DFT results

formula & symmetry & system & functional & defect formation enthalpy ΔH_f [eV] \\
\hline
trigonal Ti3S4Se2 & P3m1 & neutral S vacancy (site 1 of 4), 36-atom host supercell, chemical potentials taken from the elemental phases & r2SCAN+D3(BJ) & 3.2 \\